Calculated properties

## Mg₃HgS₄ in P4̄m2, No. 115
rSCAN results
E_form: -1.3 eV/atom

## hafnium germanate (HfGeO₄) in P4̄2₁m, No. 113
DFT (PBEsol) results
E_form: -2.5 eV/atom

## GaTaZrC in P3̄m1, No. 164
r2SCAN meta-GGA results
E_form: -0.7 eV/atom

## InAg₇ in Fm3̄m, No. 225
HSE06 hybrid DFT results
E_form: 0.0 eV/atom